DFT results

1. Ti3TaC2N2 (space group R-3m), Zr(Ta), site fraction 1/4: HSE06 substitution energy -0.05 eV
2. Pd2AuSe3 (space group P-3m1), Bi(Au), site fraction 1/6: HISS density of states within about 0.4 eV of the Fermi level 0.107 states/eV per atom
3. Mn2Al3Si2 (010) (space group Cm), 4.5 Å thick film: PBEsol (remark: doubtful) magnetic moment 0.45 μB per atom
4. ordered Hf0.25Zr1.75S (space group P-3m1), intermediate pair: r2SCAN shortest distance between the two Hf atoms 4.654 Å
5. Hf2ZrSnSe8 (space group P2/m), P(Se) (site 2 of 4), site fraction 1/16: rVV10 substitution energy 1.79 eV
6. W3GaAl3Ge2 (001) (space group C2), 20.0 Å thick film: PBEsol work function 4.42 eV
7. wurtzite LiBr (10-10), 3.6 Å thick film: HSE06 electron affinity 1.64 eV
8. HfSn4Se10 (space group C2/m), Sb substituting for Se (site 4 of 5), 1 in 20: rVV10 (remark: doubtful: it relaxed to a cell whose proportions differ from the given one's by over 8%) density of states within about 0.4 eV of the Fermi level 0.309 states/eV per atom